{"formula": "4H-SiC", "sg": "P63mc", "case": "Cl on C's site next to interstitial F, 4H polytype, charge +1, spin 1/2, on the hexagonal site of C, about C1 symmetry, nucleus: C with 4 Si at 1.84 to 1.91 Å, 1.84 Å from the atom with the most spin", "xc": "HSE", "principal ¹³C hyperfine coupling constant of smallest magnitude [MHz]": 24.0, "A(¹³C) principal value (second largest in magnitude) [MHz]": 24.1, "largest-magnitude principal value of the ¹³C hyperfine tensor [MHz]": 27.7, "core spin-polarisation contribution to the ¹³C Fermi contact term [MHz]": 0.77}